Calculated properties

NH2⁻ formation from SnH(NH2) by gas-phase DEA with loss of neutral SnH by r²SCAN-D4//ωB97X-D3(BJ) (remark: not checked against measurements) -> 0 K thermochemical threshold energy 2.54 eV
gas-phase dissociative electron attachment e⁻ + GaH2(OEt) → GaH(OEt)⁻ + H by B2GP-PLYP-D3(BJ)//ωB97X-D3(BJ) (remark: not checked against measurements) -> 0 K thermochemical threshold energy 1.84 eV